compound; symmetry; system; theory; remark; result
I6Na2Re; P-31m; -; LDA; "not the ground state; doubtful: it includes the strain energy of another functional's geometry"; ΔEf -0.80 eV/atom
β-HgS; F-43m; Zn substituting for Hg, 3.7% Zn; r²SCAN; -; calculated highest occupied to lowest unoccupied eigenvalue gap 0.000 eV
In3N8Sc4Y; P2/m; lutetium on the scandium site (site 2 of 2), 1 of 12 replaced; B3LYP; -; "calculated maximum gap around the Fermi energy 2.599 eV; calculated highest occupied to lowest unoccupied eigenvalue gap 2.599 eV"
ScNbO4; C2/c; (010) surface, 5.2 Å film; r2SCAN+D3(BJ)-ATM; doubtful: the cells may differ in a second way, such as a distortion that only some of them made, so their differences needn't come from the stated change; conduction band minimum below the vacuum level 2.87 eV
Ge2Ni2Pd; Pm; (010) surface, thickness t = 9.2 Å; HSE06; doubtful: it includes the strain energy of another functional's geometry; E_surf 1.51 J m⁻²
GeHgK2Se4; I-42m; sulfur on the selenium site, 1 of 16 replaced; PET-OMat-S (machine-learned potential); -; ΔE_sub -0.04 eV
rock-salt indium arsenide; Fm-3m; neutral indium on the arsenic site, In-rich case, periodic cell with 32 atoms; PBEsol; doubtful; E_f -0.03 eV
Br2CdCl2Rb2; I4/mmm; neutral rubidium vacancy, calculated in a cell of 35 atoms; N12; -; "calculated maximum gap around the Fermi energy 2.922 eV; calculated highest occupied to lowest unoccupied eigenvalue gap 0.000 eV"
CoCu2Pt9; P4/mmm; neutral platinum vacancy (site 3 of 4), 48-atom cell, chemical potentials of the pure elements; PBEsol; doubtful; E_f 1.58 eV
AgAl2Co; P-3m1; -; HSE06; -; magnetization M 0.34 μ_B/atom
sodium monophosphide (NaP); -; slab cut parallel to the (001) plane, thickness t ≈ 10 Å; vdW-DF; -; conduction band minimum below the vacuum level 1.19 eV
As2In3P; I-4m2; (100) surface, thickness t = 8.5 Å; r2SCAN+rVV10; -; E_vac − E_VBM 5.23 eV
Cl6HgPdTl2; C2/m; -; HSE12s; -; calculated band gap Eg 3.22 eV
Au2Bi4Rh; C2/m; neutral bismuth vacancy (site 1 of 3), calculated in a cell of 28 atoms; BLYP; -; mean density of states in a window of roughly ±0.4 eV centred on EF 0.536 states/eV per atom
CaLaPd2As2; P-3m1; neutral As vacancy, 24-atom cell, from the pure elements; PBEsol; -; E_f 3.25 eV
CaCuP; P6_3/mmc; germanium on the phosphorus site, 25% Ge doping; SCAN; -; mean density of states in a window of roughly ±0.4 eV centred on EF 0.175 states/eV per atom
Al4As3InSb2; Cm; neutral indium on the arsenic site (site 2 of 3), calculated in a cell of 30 atoms; HSE06; -; calculated highest occupied to lowest unoccupied eigenvalue gap 0.000 eV
Bi2NiPdZr2; Pmm2; -; LDA; -; mean density of states in a window of roughly ±0.4 eV centred on EF 0.731 states/eV per atom
CaPd2Sb; Pnma; (100) surface, thickness t = 11.3 Å; HISS; -; vacuum work function 4.33 eV
IrPZr; Pnma; (100) surface, thickness t = 6.5 Å; HSE06; doubtful: it includes the strain energy of another functional's geometry; E_surf 2.52 J m⁻²
In4SbTe3; I4/mmm; (100) surface, 9.2 Å film; r²SCAN; -; E_surf 0.27 J m⁻²
marcasite iron disulfide; -; (100) surface, thickness t = 6.6 Å; PBEsol; -; E_surf 2.17 J m⁻²
Bi2CuY6; P31m; -; r2SCAN+rVV10; -; "mean density of states in a window of roughly ±0.4 eV centred on EF 0.694 states/eV per atom; spin polarization near EF 6.73 %; max. atomic spin moment ms 0.540 μB"
NbO16Sc4Ta3; C2; -; r²SCAN; -; "strong-absorption onset (α = 10 μm⁻¹) 4.434 eV; spectral reflectance at 589 nm 15.44 %; refractive index at 589 nm 2.294; imaginary refractive index (589 nm) 0.000; refractive index at 193 nm 2.342; imaginary refractive index (193 nm) 1.613"